| Crystal | Symmetry | Case | Theory | Remark | Result |
|---|---|---|---|---|---|
| monoclinic ZrO2 | P21/c | Te on O's site, on the O site with 3 Zr neighbours at a mean 2.09 Å, net spin 0 μB at charge +2 and 1 μB at charge +1, in a metastable form at charge +1 | HSE06 hybrid DFT | it has rearranged away from the named sites; one charge is never the lowest (negative U); the host also self-traps holes; such barriers missed their lab check, and real ones can be far lower | classical h⁺ capture barrier (CCD curve crossing, q_initial = +1) 0.87 eV; nonradiative hole capture barrier in the Marcus approximation, charge state +1 before capture 0.56 eV |
| zinc blende indium phosphide | F4̄3m | Au substituting for In (Au_{In}), total spin moment of 1 μB in the -1 charge state and 0 μB in the -2 charge state | DD-r²SCAN | such barriers missed their lab check, and real ones can be far lower | classical thermal barrier for electron capture from the 1D configuration-coordinate model, starting charge state -1 0.35 eV; electron capture barrier from Marcus theory (initial charge state -1) 0.36 eV; nonradiative hole capture barrier in the Marcus approximation, charge state -2 before capture 1.04 eV |
| c-silicon | - | divacancy (V_{Si}–V_{Si}), total spin moment of 1 μB in the +1 charge state and 0 μB in the 0 charge state | r2SCAN meta-GGA | may be a broken-symmetry spin state; from an extrapolated curve; such barriers missed their lab check, and real ones can be far lower | classical thermal barrier for electron capture from the 1D configuration-coordinate model, starting charge state +1 2.04 eV |
| monoclinic hafnium oxide | - | C substituting for O (C_{O}), oxygen site having 3 hafnium neighbours, mean distance 2.08 Å, excess of spin-up over spin-down worth 0 μB at charge +6 and 1 μB at charge +5 | HISS | it has rearranged away from the named sites; one charge is never the lowest (negative U); an unsure charge correction; the host also self-traps holes; such barriers missed their lab check, and real ones can be far lower | classical h⁺ capture barrier (CCD curve crossing, q_initial = +5) 0.10 eV; nonradiative hole capture barrier in the Marcus approximation, charge state +5 before capture 0.16 eV |
| 4H-silicon carbide | P6₃mc | Si antisite on the C site (Si_{C}), k configuration on the C sublattice, M(q = +1) = 1 μ_B, M(q = 0) = 0 μ_B | HSE06 hybrid DFT | such barriers missed their lab check, and real ones can be far lower | classical h⁺ capture barrier (CCD curve crossing, q_initial = 0) 0.00 eV; nonradiative hole capture barrier in the Marcus approximation, charge state 0 before capture 0.00 eV |
| β-silicon nitride | - | N monovacancy next to a Si antisite on the N site (V_{N}–Si_{N}), N sites with 3 Si ligands, mean bond length 1.73 Å, and 3 Si ligands, mean bond length 1.74 Å, net spin moment 1 μB when the charge is +1 and 0 μB when it is 0, metastable geometry at charge 0 | r2SCAN meta-GGA | such barriers missed their lab check, and real ones can be far lower | classical thermal barrier for electron capture from the 1D configuration-coordinate model, starting charge state +1 2.33 eV; electron capture barrier from Marcus theory (initial charge state +1) 1.93 eV; nonradiative hole capture barrier in the Marcus approximation, charge state 0 before capture 0.09 eV |
| InGaZnO4 | P2/m | vacancy of Ga next to a vacancy of O, with its cations ordered, on the O site with 2 Ga + 2 Zn neighbours at a mean 1.99 Å, net spin 1 μB at charge 0 and 0 μB at charge -1 | HSE06 hybrid DFT | the carrier changes its orbital on the way; such barriers missed their lab check, and real ones can be far lower | classical thermal barrier for electron capture from the 1D configuration-coordinate model, starting charge state 0 0.09 eV; electron capture barrier from Marcus theory (initial charge state 0) 0.20 eV; nonradiative hole capture barrier in the Marcus approximation, charge state -1 before capture 0.00 eV |
| α-alumina | - | Rh substituting for Al (Rh_{Al}), total spin moment of 1 μB in the -1 charge state and 2 μB in the -2 charge state | HSE06 hybrid DFT | the carrier changes its orbital on the way; such barriers missed their lab check, and real ones can be far lower | classical thermal barrier for electron capture from the 1D configuration-coordinate model, starting charge state -1 0.01 eV; electron capture barrier from Marcus theory (initial charge state -1) 0.01 eV |
| wurtzite gallium nitride | P6₃mc | Ga monovacancy next to Mn substituting for Ga (V_{Ga}–Mn_{Ga}), total spin moment of 4 μB in the +1 charge state and 5 μB in the 0 charge state | HISS | a lower electronic state was found; the spin is unsure; from an extrapolated curve; such barriers missed their lab check, and real ones can be far lower | classical thermal barrier for electron capture from the 1D configuration-coordinate model, starting charge state +1 1.52 eV; classical h⁺ capture barrier (CCD curve crossing, q_initial = 0) 0.03 eV |
| zinc blende SiGe | F4̄3m | Re substituting for Si (Re_{Si}), atomically ordered alloy, net magnetization 1 μB/cell (q = 0), 0 μB/cell (q = -1) | DD-r²SCAN | from an extrapolated curve; such barriers missed their lab check, and real ones can be far lower | classical h⁺ capture barrier (CCD curve crossing, q_initial = -1) 0.97 eV |
| sinoite (disilicon dinitride oxide) | - | O monovacancy (V_{O}), total spin moment of 1 μB in the +1 charge state and 0 μB in the 0 charge state | r2SCAN meta-GGA | one charge is never the lowest (negative U); such barriers missed their lab check, and real ones can be far lower | classical thermal barrier for electron capture from the 1D configuration-coordinate model, starting charge state +1 1.75 eV |
| bixbyite indium oxide | - | Cu substituting for In (Cu_{In}), on In bonded to 6 O at 2.19 Å on average, magnetization 2 μB per cell at charge 0 and 1 μB per cell at charge -1, not the lowest-energy form at charge 0 | DD-r²SCAN | from an extrapolated curve; such barriers missed their lab check, and real ones can be far lower | classical thermal barrier for electron capture from the 1D configuration-coordinate model, starting charge state 0 0.09 eV |
| HfZrO₄ (HZO) | Pc | Ga substituting for Hf (Ga_{Hf}), overall spin moment 2 μB when the defect charge is +1, 1 μB when it is 0, metastable arrangement when it is +1 | HSE06 hybrid DFT | the same atoms are lower as another defect; the host also self-traps holes; from an extrapolated curve; such barriers missed their lab check, and real ones can be far lower | classical h⁺ capture barrier (CCD curve crossing, q_initial = 0) 0.08 eV; nonradiative hole capture barrier in the Marcus approximation, charge state 0 before capture 0.09 eV |
| alpha-quartz SiO2 | P3221 | interstitial Ag, net spin 1 μB at charge 0 and 0 μB at charge -1, in a metastable form at charge 0 | HSE06 hybrid DFT | one charge is never the lowest (negative U); such barriers missed their lab check, and real ones can be far lower | classical thermal barrier for electron capture from the 1D configuration-coordinate model, starting charge state 0 1.55 eV; electron capture barrier from Marcus theory (initial charge state 0) 1.70 eV; nonradiative hole capture barrier in the Marcus approximation, charge state -1 before capture 1.69 eV |
| A-lanthanum oxide | - | La monovacancy (V_{La}), overall spin moment 1 μB when the defect charge is 0, 0 μB when it is -1, metastable arrangement when it is 0 | DD-r²SCAN | the same atoms are lower as another defect; the host also self-traps holes; from an extrapolated curve; such barriers missed their lab check, and real ones can be far lower | classical h⁺ capture barrier (CCD curve crossing, q_initial = -1) 0.00 eV; nonradiative hole capture barrier in the Marcus approximation, charge state -1 before capture 0.00 eV |
| monoclinic gallium oxide | - | Ga monovacancy (V_{Ga}), on Ga bonded to 4 O at 1.84 Å on average, magnetization 2 μB per cell at charge -1 and 1 μB per cell at charge -2, not the lowest-energy form at charge -2 | DD-r²SCAN | one charge is never the lowest (negative U); the host also self-traps holes; from an extrapolated curve; such barriers missed their lab check, and real ones can be far lower | classical h⁺ capture barrier (CCD curve crossing, q_initial = -2) 0.68 eV |
| diamond (carbon) | - | As at a substitutional site (As_{C}), total spin moment of 0 μB in the +1 charge state and 1 μB in the 0 charge state | r2SCAN meta-GGA | the carrier changes its orbital on the way; depends on the cell's size; from an extrapolated curve; such barriers missed their lab check, and real ones can be far lower | classical thermal barrier for electron capture from the 1D configuration-coordinate model, starting charge state +1 0.00 eV |
| cubic gallium phosphide | - | Ru substituting for Ga (Ru_{Ga}), total spin moment of 0 μB in the +1 charge state and 1 μB in the 0 charge state | HISS | from an extrapolated curve; such barriers missed their lab check, and real ones can be far lower | classical thermal barrier for electron capture from the 1D configuration-coordinate model, starting charge state +1 2.01 eV |
| wurtzite aluminum nitride | - | Al monovacancy next to Y substituting for Al (V_{Al}–Y_{Al}), overall spin moment 2 μB when the defect charge is +1, 3 μB when it is 0, metastable arrangement when it is +1 | DD-r²SCAN | the same atoms are lower as another defect; may be a broken-symmetry spin state; the spin is unsure; from an extrapolated curve; such barriers missed their lab check, and real ones can be far lower | classical h⁺ capture barrier (CCD curve crossing, q_initial = 0) 0.08 eV |